| compound | system | functional | remark | onset of the O K-edge absorption (where the cross-section reaches 0.25 Mb) [eV] | centroid of the O K-edge absorption (over 528 to 548 eV) [eV] | peak energy of the O K-edge absorption (1st of 3 peaks) [eV] | peak energy of the O K-edge absorption (2nd of 3 peaks) [eV] | peak energy of the O K-edge absorption (3rd of 3 peaks) [eV] |
|---|---|---|---|---|---|---|---|---|
| InGaZnO4 in the amorphous state | O atom (neighbours Ga at 1.81 Å (which has 4 O), Zn at 1.86 Å (3 O), Zn at 2.03 Å (4 O); 3.14 Å from the defect) at an O vacancy (charge 0; the missing O was bonded to 1 In, 1 Ga and 1 Zn; nearest metals In at 1.6 Å, Ga at 1.7 Å, Zn at 2.2 Å, Zn at 3.0 Å and Ga at 3.6 Å), 1 eV broadening, energies calibrated against the measured ZnO peak | r²SCAN with half a core hole | such values missed their lab check; a learned potential made the glass | 531.85 | 538.98 | 536.2 | 539.0 | 545.0 |